Calculated properties

Compound & Space group & Method & Remark & Calculated bandgap energy [eV] \\
\hline
NaNd2OsO6 & P21/c & HSE06 & 4f levels left out & 2.7 \\
PuWN$_3$ & Ama2 & HSE06 & - & 0.9 \\
RbPbLaCl$_6$ & P-31c & HSE06 & - & 5.7 \\
IrPdZn6 & Pmm2 & r²SCAN & - & 0.0 \\
La$_4$Pt$_6$O$_{19}$ & I23 & HSE06 & - & 0.0 \\
Tl2AgCaBr5 & Cmc21 & HSE06 & - & 3.6 \\
Ru$_3$Ir & Pmmn & r²SCAN & - & 0.0 \\
CsCo2SbBr8 & R-3 & HSE06 & - & 3.3 \\
Co$_3$AlSi$_5$ & C2/c & r²SCAN & - & 0.0 \\
Na2HfS3 & C2/m & HSE06 & - & 3.0 \\
Cs3La2US6 & C2/m, monoclinic & r2SCAN+rVV10 & - & 0.2 \\
Sr$_3$BiFe$_2$O$_9$ & P-3m1 & HSE06 & - & 0.0 \\
Sr2Pt3AuSi4 & P-4m2 & r²SCAN & - & 0.0 \\
K$_3$Cu$_2$NiF$_9$ & P-3m1 & r2SCAN+U & - & 0.0 \\
InTe$_5$ & Cm & r2SCAN+rVV10 & - & 0.0 \\
C$_6$H$_{10}$ClNO & C2/c & HSE06 & - & 5.5 \\